Simulation summary

r2SCAN+U predicts that In₂VO₅ (indium vanadium oxide) [Pna2₁] has a formation energy of -2.14 eV atom⁻¹.